Calculated properties

[transition-state theory on optB88-vdW//r²SCAN+rVV10] bare Rh(111), tetrakis(dimethylamido)hafnium adsorbed on a full inhibitor layer of (dimethylamino)trimethylsilane (bound by SiMe3(NMe2) → SiC5H14N* + ½ H2; 2.0 per nm²), less one molecule per cell,, 0.99 nm² cell (remark: not checked against measurements; its electronic state is in doubt; r2SCAN+rVV10's magnetism here may be an artefact; with estimated vibrations): molecular desorption activation energy from the local Arrhenius slope at 250 °C = 1.23 eV, base-10 logarithm of the rate constant for desorption of the intact molecule in s⁻¹ at 150 °C = 4.5, base-10 logarithm of the rate constant for desorption of the intact molecule in s⁻¹ at 250 °C = 7.3, base-10 logarithm of the rate constant for desorption of the intact molecule in s⁻¹ at 350 °C = 9.2
[transition-state theory on optB88-vdW//r²SCAN+rVV10] bare tetragonal W2N(001), of the β-Mo2N type, tricarbonyl(trimethylenemethane)ruthenium adsorbed, 1.46 nm² cell (remark: not checked against measurements; its electronic state is in doubt; the adsorbed molecule has a nearly broken bond; the slab has a lower form): molecular desorption activation energy from the local Arrhenius slope at 250 °C = 4.28 eV, base-10 logarithm of the rate constant for desorption of the intact molecule in s⁻¹ at 150 °C = -30.1, base-10 logarithm of the rate constant for desorption of the intact molecule in s⁻¹ at 250 °C = -20.4, base-10 logarithm of the rate constant for desorption of the intact molecule in s⁻¹ at 350 °C = -13.8, base-10 logarithm of the rate constant for desorption of the intact molecule in s⁻¹ at 450 °C = -9.0
[transition-state theory on r²SCAN+rVV10] Si(100)-(2×1) with one Si–NH2 and one Si–H per dimer and all Si–NH2 sites along the same edge of the row, tricarbonyl(trimethylenemethane)ruthenium adsorbed on a full inhibitor layer of butanethiol (bound by BuSH + NH2* → C4H9S* + NH3; 3.4 per nm²), less one molecule per cell,, 1.18 nm² periodic slab model (remark: not checked against measurements; with estimated vibrations): molecular desorption activation energy from the local Arrhenius slope at 250 °C = 0.49 eV, log₁₀ of the Arrhenius prefactor for desorption of the intact molecule, in s⁻¹, at 250 °C = 17.6, base-10 logarithm of the rate constant for desorption of the intact molecule in s⁻¹ at 150 °C = 11.7, base-10 logarithm of the rate constant for desorption of the intact molecule in s⁻¹ at 250 °C = 12.8
[transition-state theory on rev-vdW-DF2//r²SCAN+rVV10] bare W(110) slab, bis(acetylacetonato)dioxomolybdenum adsorbed on a full inhibitor layer of butanethiol (bound by BuSH → C4H9S* + ½ H2; 6.1 per nm²), less one molecule per cell,, 1.48 nm² periodic slab model (remark: not checked against measurements; the reference layer relaxed to a lower form; with estimated vibrations): molecular desorption activation energy from the local Arrhenius slope at 250 °C = 0.69 eV, base-10 logarithm of the rate constant for desorption of the intact molecule in s⁻¹ at 150 °C = 10.3, base-10 logarithm of the rate constant for desorption of the intact molecule in s⁻¹ at 250 °C = 11.9, base-10 logarithm of the rate constant for desorption of the intact molecule in s⁻¹ at 350 °C = 13.0
[transition-state theory on ωB97M-V//r²SCAN+rVV10] amorphous Al2O3 surface with 7.2 F atoms per nm², methoxo(methyl)bis(methylcyclopentadienyl)hafnium adsorbed, 2.22 nm² periodic slab model (remark: not checked against measurements; one patch of a glass that a learned potential made; the slab has a lower form): molecular desorption activation energy from the local Arrhenius slope at 250 °C = 2.23 eV, base-10 logarithm of the rate constant for desorption of the intact molecule in s⁻¹ at 150 °C = -5.9, base-10 logarithm of the rate constant for desorption of the intact molecule in s⁻¹ at 250 °C = -0.8, base-10 logarithm of the rate constant for desorption of the intact molecule in s⁻¹ at 350 °C = 2.6, base-10 logarithm of the rate constant for desorption of the intact molecule in s⁻¹ at 450 °C = 5.1
[transition-state theory on rev-vdW-DF2//r²SCAN+rVV10] amorphous MoO3 slab with a surface OH density of 4.1 per nm², modeling the native oxide on molybdenum, tetrakis(dimethylamido)hafnium adsorbed on a full inhibitor layer of butylphosphonic acid (bound by BuPO3H2 + OH* → PC4H10O3* + H2O; 3.4 per nm²), 1.46 nm² periodic slab model (remark: not checked against measurements; its electronic state is in doubt; one patch of a glass that a learned potential made; with estimated vibrations): molecular desorption activation energy from the local Arrhenius slope at 250 °C = 0.85 eV, base-10 logarithm of the rate constant for desorption of the intact molecule in s⁻¹ at 150 °C = 10.2, base-10 logarithm of the rate constant for desorption of the intact molecule in s⁻¹ at 250 °C = 12.2
[transition-state theory on optB88-vdW//r²SCAN+rVV10] bare Cu(111) slab, bis(cyclopentadienyl)dimethylhafnium adsorbed on a full inhibitor layer of pyridine (bound by pyridine → C5H4N* + ½ H2; 4.7 per nm²), less one molecule per cell,, 1.48 nm² periodic slab model (remark: not checked against measurements; with estimated vibrations): molecular desorption activation energy from the local Arrhenius slope at 250 °C = 0.78 eV, base-10 logarithm of the rate constant for desorption of the intact molecule in s⁻¹ at 150 °C = 8.5, base-10 logarithm of the rate constant for desorption of the intact molecule in s⁻¹ at 250 °C = 10.3, base-10 logarithm of the rate constant for desorption of the intact molecule in s⁻¹ at 350 °C = 11.5
[transition-state theory on optB88-vdW//r²SCAN+rVV10] model Ru native oxide: disordered RuO2 overlayer on Ru(0001), 3.8 OH per nm², tetrakis(dimethylamido)hafnium adsorbed on a full inhibitor layer of bis(dimethylamino)dimethylsilane (bound by SiMe2(NMe2)2 + H* → SiC4H12N* + C2H7N; 1.9 per nm²), 1.57 nm² periodic slab model (remark: not checked against measurements; a surface atom is drawn up, over an unknown barrier; its electronic state is in doubt; one patch of a glass that a learned potential made; with estimated vibrations): molecular desorption activation energy from the local Arrhenius slope at 250 °C = 1.02 eV, base-10 logarithm of the rate constant for desorption of the intact molecule in s⁻¹ at 150 °C = 10.1, base-10 logarithm of the rate constant for desorption of the intact molecule in s⁻¹ at 250 °C = 12.4
[transition-state theory on r²SCAN+rVV10] bare CoSi2(111), ending in a Si-Co-Si trilayer, MoCl5 adsorbed on a full inhibitor layer of aniline (bound by aniline → C6H6N* + H*; 3.6 per nm²), less one molecule per cell,, 1.10 nm² cell (remark: not checked against measurements; with estimated vibrations): molecular desorption activation energy from the local Arrhenius slope at 400 °C = 2.44 eV, log₁₀ of the Arrhenius prefactor for desorption of the intact molecule, in s⁻¹, at 400 °C = 18.9, base-10 logarithm of the rate constant for desorption of the intact molecule in s⁻¹ at 250 °C = -4.7, base-10 logarithm of the rate constant for desorption of the intact molecule in s⁻¹ at 400 °C = 0.6, base-10 logarithm of the rate constant for desorption of the intact molecule in s⁻¹ at 550 °C = 3.9
[transition-state theory on r²SCAN+rVV10] α-cristobalite SiO2(101) with 4.9 NH2 per nm², tricarbonyl(trimethylenemethane)ruthenium adsorbed, 1.63 nm² cell (remark: not checked against measurements; the slab has a lower form; the surface is metastable, as it has a lower form): molecular desorption activation energy from the local Arrhenius slope at 250 °C = 0.46 eV, log₁₀ of the Arrhenius prefactor for desorption of the intact molecule, in s⁻¹, at 250 °C = 16.9, base-10 logarithm of the rate constant for desorption of the intact molecule in s⁻¹ at 150 °C = 11.4, base-10 logarithm of the rate constant for desorption of the intact molecule in s⁻¹ at 250 °C = 12.5
[transition-state theory on rev-vdW-DF2//r²SCAN+rVV10] bare TiN(100), MoO2Cl2 adsorbed on a full inhibitor layer of isopropanol (bound by iPrOH → C3H7O* + ½ H2; 5.0 per nm²), less one molecule per cell,, 1.78 nm² cell (remark: not checked against measurements; it binds more strongly between the inhibitors; with estimated vibrations): molecular desorption activation energy from the local Arrhenius slope at 400 °C = 1.15 eV, base-10 logarithm of the rate constant for desorption of the intact molecule in s⁻¹ at 250 °C = 8.0, base-10 logarithm of the rate constant for desorption of the intact molecule in s⁻¹ at 400 °C = 10.5, base-10 logarithm of the rate constant for desorption of the intact molecule in s⁻¹ at 550 °C = 12.1
[transition-state theory on optB88-vdW//r²SCAN+rVV10] bare Ru(0001) slab, bis(N,N'-diisopropylacetamidinato)cobalt adsorbed, 1.57 nm² periodic slab model (remark: not checked against measurements; the adsorbed molecule has a nearly broken bond): molecular desorption activation energy from the local Arrhenius slope at 250 °C = 3.92 eV, base-10 logarithm of the rate constant for desorption of the intact molecule in s⁻¹ at 150 °C = -20.6, base-10 logarithm of the rate constant for desorption of the intact molecule in s⁻¹ at 250 °C = -11.6, base-10 logarithm of the rate constant for desorption of the intact molecule in s⁻¹ at 350 °C = -5.6, base-10 logarithm of the rate constant for desorption of the intact molecule in s⁻¹ at 450 °C = -1.3
[transition-state theory on HSE06-D3(BJ)//r²SCAN+rVV10] a-HfO2 with a surface OH coverage of 6.7 per nm², HfCl4 adsorbed on a full inhibitor layer of 1,2,4-triazole (bound by triazole + OH* → C2H2N3* + H2O; 4.2 per nm²), 1.19 nm² periodic slab model (remark: not checked against measurements; one patch of a glass that a learned potential made; with estimated vibrations): molecular desorption activation energy from the local Arrhenius slope at 250 °C = 1.51 eV, base-10 logarithm of the rate constant for desorption of the intact molecule in s⁻¹ at 150 °C = 0.2, base-10 logarithm of the rate constant for desorption of the intact molecule in s⁻¹ at 250 °C = 3.7, base-10 logarithm of the rate constant for desorption of the intact molecule in s⁻¹ at 350 °C = 6.0
[transition-state theory on rev-vdW-DF2//r²SCAN+rVV10] bare β-Mo2N(001), tetrakis(dimethylamido)hafnium adsorbed, 1.44 nm² periodic slab model (remark: not checked against measurements; its electronic state is in doubt; r2SCAN+rVV10's magnetism here may be an artefact; the slab has a lower form): molecular desorption activation energy from the local Arrhenius slope at 250 °C = 3.44 eV, base-10 logarithm of the rate constant for desorption of the intact molecule in s⁻¹ at 150 °C = -17.3, base-10 logarithm of the rate constant for desorption of the intact molecule in s⁻¹ at 250 °C = -9.5, base-10 logarithm of the rate constant for desorption of the intact molecule in s⁻¹ at 350 °C = -4.2, base-10 logarithm of the rate constant for desorption of the intact molecule in s⁻¹ at 450 °C = -0.4
[transition-state theory on HSE06-D3(BJ)//r²SCAN+rVV10] wurtzite CoO(0001) with 5.7 bridging OH per nm² (a model of cobalt's native oxide), carrying the product of Ru(dmbd)(CO)3 → Ru(dmbd)(CO)2* + CO, H2 adsorbed, 1.40 nm² periodic slab model (remark: not checked against measurements): molecular desorption activation energy from the local Arrhenius slope at 250 °C = 0.04 eV, base-10 logarithm of the rate constant for desorption of the intact molecule in s⁻¹ at 150 °C = 12.6, base-10 logarithm of the rate constant for desorption of the intact molecule in s⁻¹ at 250 °C = 12.7, base-10 logarithm of the rate constant for desorption of the intact molecule in s⁻¹ at 350 °C = 12.7, base-10 logarithm of the rate constant for desorption of the intact molecule in s⁻¹ at 450 °C = 12.8
[transition-state theory on r²SCAN+rVV10] bare Pt(111), (2,4-dimethylpentadienyl)(ethylcyclopentadienyl)ruthenium adsorbed, 1.07 nm² cell (remark: its electronic state is in doubt; the adsorbed molecule has a nearly broken bond): molecular desorption activation energy from the local Arrhenius slope at 250 °C = 3.26 eV, log₁₀ of the Arrhenius prefactor for desorption of the intact molecule, in s⁻¹, at 250 °C = 20.3, base-10 logarithm of the rate constant for desorption of the intact molecule in s⁻¹ at 150 °C = -18.6, base-10 logarithm of the rate constant for desorption of the intact molecule in s⁻¹ at 250 °C = -11.1, base-10 logarithm of the rate constant for desorption of the intact molecule in s⁻¹ at 350 °C = -6.1, base-10 logarithm of the rate constant for desorption of the intact molecule in s⁻¹ at 450 °C = -2.5
[transition-state theory on r²SCAN+rVV10] bare Mo(110) slab, Mo(CO)6 adsorbed on a full inhibitor layer of 3-hexyne (bound by hexyne → C6H9* + ½ H2; 3.3 per nm²), 1.54 nm² periodic slab model (remark: not checked against measurements; with estimated vibrations): molecular desorption activation energy from the local Arrhenius slope at 250 °C = 0.37 eV, log₁₀ of the Arrhenius prefactor for desorption of the intact molecule, in s⁻¹, at 250 °C = 16.4, base-10 logarithm of the rate constant for desorption of the intact molecule in s⁻¹ at 150 °C = 12.0, base-10 logarithm of the rate constant for desorption of the intact molecule in s⁻¹ at 250 °C = 12.9
[transition-state theory on r²SCAN+rVV10] amorphous WO3 slab with a surface OH density of 4.1 per nm², modeling the native oxide on tungsten, MoO2Cl2 adsorbed on a full inhibitor layer of butylphosphonic acid (bound by BuPO3H2 + OH* → PC4H10O3* + H2O; 1.4 per nm²), 1.46 nm² periodic slab model (remark: not checked against measurements; one patch of a glass that a learned potential made; with estimated vibrations): molecular desorption activation energy from the local Arrhenius slope at 400 °C = 0.70 eV, log₁₀ of the Arrhenius prefactor for desorption of the intact molecule, in s⁻¹, at 400 °C = 18.0, base-10 logarithm of the rate constant for desorption of the intact molecule in s⁻¹ at 250 °C = 11.2, base-10 logarithm of the rate constant for desorption of the intact molecule in s⁻¹ at 400 °C = 12.8
[transition-state theory on rev-vdW-DF2//r²SCAN+rVV10] amorphous Si3N4 with 4.3 NH2 and 4.3 NH per 100 Å² of surface, dicobalt hexacarbonyl tert-butylacetylene adsorbed, 1.16 nm² periodic slab model (remark: not checked against measurements; a lower, reacted state exists; one patch of a glass that a learned potential made; the slab has a lower form): molecular desorption activation energy from the local Arrhenius slope at 250 °C = 0.71 eV, base-10 logarithm of the rate constant for desorption of the intact molecule in s⁻¹ at 150 °C = 10.2, base-10 logarithm of the rate constant for desorption of the intact molecule in s⁻¹ at 250 °C = 11.9, base-10 logarithm of the rate constant for desorption of the intact molecule in s⁻¹ at 350 °C = 13.0
[transition-state theory on r²SCAN+rVV10] bare TaN(100), cubic phase, distorted, acetylacetone (enol) adsorbed, 1.54 nm² periodic slab model (remark: not checked against measurements; a structure isn't fully relaxed; the ideal slab's distortion is peculiar to this cell): molecular desorption activation energy from the local Arrhenius slope at 250 °C = 3.41 eV, log₁₀ of the Arrhenius prefactor for desorption of the intact molecule, in s⁻¹, at 250 °C = 20.2, base-10 logarithm of the rate constant for desorption of the intact molecule in s⁻¹ at 150 °C = -20.4, base-10 logarithm of the rate constant for desorption of the intact molecule in s⁻¹ at 250 °C = -12.6, base-10 logarithm of the rate constant for desorption of the intact molecule in s⁻¹ at 350 °C = -7.4, base-10 logarithm of the rate constant for desorption of the intact molecule in s⁻¹ at 450 °C = -3.6
[transition-state theory on r²SCAN+rVV10] bare Co(0001) slab, H2O adsorbed on a full inhibitor layer of 3-hexyne (bound by hexyne → C6H9* + ½ H2; 3.4 per nm²), 1.47 nm² periodic slab model (remark: this method missed its lab check on layers' densities and losses): molecular desorption activation energy from the local Arrhenius slope at 250 °C = 0.12 eV, log₁₀ of the Arrhenius prefactor for desorption of the intact molecule, in s⁻¹, at 250 °C = 13.5, base-10 logarithm of the rate constant for desorption of the intact molecule in s⁻¹ at 150 °C = 12.1, base-10 logarithm of the rate constant for desorption of the intact molecule in s⁻¹ at 250 °C = 12.4, base-10 logarithm of the rate constant for desorption of the intact molecule in s⁻¹ at 350 °C = 12.5, base-10 logarithm of the rate constant for desorption of the intact molecule in s⁻¹ at 450 °C = 12.6